First-principles data

Cr-Pd-Au compound CrPd3Au4 [Immm] | r²SCAN | bulk modulus B: 160 GPa
sodium tungsten molybdenum oxide (Na2WMoO6) [P21/c] | HSE06 | calculated minimum direct band gap: 0.60 eV
scandium iridium aluminum silicide (Sc2Ir5AlSi2) [P4/mbm] | r²SCAN | Si 3p PDOS per atom integrated over occupied states: 2.8 | occupied Si 3p band centre relative to E_F: -5.40 eV
sodium actinium cadmium oxide (NaAcCd2O4) [I4/mmm] | r2SCAN shifted to the HSE06 gap | refractive index for 589 nm light polarised normal to the c axis: 2.26 | n (E ∥ c, λ = 589 nm): 2.38
Mg-Pd-Zn-Sn compound MgPd4Zn2Sn [P4/mmm] | r²SCAN | magnitude of e²qQ/h at the Pd site: 22.5 MHz | highest pure quadrupole resonance frequency of palladium: 6.63 MHz | tin electric field gradient (V_zz): 1.29 ×10²¹ V/m² | asymmetry parameter of the electric field gradient at Sn: 0.00
Hf6Fe2N [P21/c] | r²SCAN | atomic volume: 17.5 Å^3/atom
PtAu2In2Bi2 [C2/m] | r2SCAN+rVV10 | platinum 5d density of states at the Fermi energy per eV per platinum atom: 0.18 | gold 5d density of states at the Fermi energy per eV per gold atom: 0.079 | indium 5s density of states at the Fermi energy per eV per indium atom: 0.11 | indium 5p density of states at the Fermi energy per eV per indium atom: 0.29 | bismuth 6s density of states at the Fermi energy per eV per bismuth atom: 0.036 | bismuth 6p density of states at the Fermi energy per eV per bismuth atom: 0.39
Zr5TiIn4 [P4/mmm] | r²SCAN | CIELAB lightness: 76 | a*: -2 | b* (CIELAB color): 4 | C*_ab: 5
Ba-Mg-Ga compound BaMg9Ga2 [I41/amd] | r²SCAN | absorption cross section per unit volume of a small sphere in water from 400 to 700 nm: 10 μm²/μm³ | absorption cross section per unit volume of a small sphere in water from 700 to 1350 nm: 2.6 μm²/μm³
strontium palladium bismuth antimonide (Sr2Pd3BiSb4) [P-4m2] | r2SCAN+rVV10 | calculated SOC-corrected band gap: 0.00 eV
yttrium manganese rhodium germanide (Y2MnRh4Ge3) [P-4m2] | r²SCAN | Y 4d PDOS per atom integrated over occupied states: 1.9 | occupied Y 4d band centre relative to E_F: -2.61 eV | Mn 3d PDOS per atom integrated over occupied states: 5.5 | occupied Mn 3d band centre relative to E_F: -2.96 eV | Rh 4d PDOS per atom integrated over occupied states: 8.4 | occupied Rh 4d band centre relative to E_F: -2.88 eV
Ti-Ni-Cu-Zn compound TiNiCuZn [F-43m] | r²SCAN | G: 56.0 GPa | elastic modulus: 151 GPa | Poisson's coefficient ν: 0.35 | theoretical density: 7.71 g cm⁻³ | bulk modulus of elasticity: 162 GPa | elastic anisotropy index Aᵁ: 2.4